Simulation summary

Compound; Symmetry; Functional; Remark; Result
Al3MgGeN5; #7; DFT (r2SCAN); -; magnetic moment 0.00 μB per atom
Cu5Co3; #166; r²SCAN+DMFT at 600 K with a fixed double counting; -; magnetic ions' share of the states at the poorer edge of the gap by DMFT, taken as 0 if there is no gap or a wide band sets it 0.00 %
BaYO(BO3); C2/m; DFT (r2SCAN); -; "density 5.13 g/cm³; energy above competing phases 72 meV/atom; cohesive energy 6.65 eV/atom"
NbLi4O5; #2; DFT (r2SCAN); the magnetic order is undecided; "largest atomic moment 0.53 μB; magnetisation 0.13 T; lead of parallel spins over the best other order 0.0 meV per magnetic atom"
InFeAsO; #129; DFT (r2SCAN); -; magnetic moment 0.00 μB per atom
Ta6PdC5; P63/mmc; DFT (r2SCAN); -; "shear modulus 147.9 GPa; Young's modulus 380 GPa"
BrF; P212121; hybrid DFT (HSE06); -; calculated band gap 3.42 eV
Ga2LaP3; #44; r²SCAN+rVV10; -; "density 4.56 g/cm³; energy above competing phases 167 meV/atom; cohesive energy 4.27 eV/atom"